DFT results

GaSb₂Se [R3m] (under +3.6% shear between [0001] and [11-20]) was studied in rev-vdW-DF2, where its calculated band gap equals 0.0 eV.

Cu₄MnTe₄ [I-42m] was studied in SevenNet-0 (machine-learned potential), where its K_0 equals 51 GPa.

Se₈SnTa₂V [P3m1] (-3% strain applied along the [11-20] axis) was studied in BEEF-vdW, where its magnetic moment equals 0.1 μB/atom.

AgCsO₂ [Pmmm] was studied in MACE-MPA-0 (machine-learned potential), where its volume per atom equals 20 A^3/atom.

Sr6Ga2O [Fm-3m] was studied in PBEsol, where its formation enthalpy equals -0.7 eV per atom.

GeS₂Sr [P4/mmm] was studied in HSE06, where its calculated band gap equals 1.2 eV.

Within r²SCAN+SOC, Co₄Ge₅Ta [P4/mmm] is found to have an electronic DOS in a window of about ±0.2 eV centered on the Fermi energy of 0.372 states/eV per atom, a highest spin magnetic moment among all atomic sites of 0.999 μ_B and a maximum on-site orbital magnetic moment (absolute value) of 0.041 μ_B.

Ni₅PtSi₃ [Amm2] was studied in MACE-MPA-0 (machine-learned potential), where its K_0 equals 183 GPa.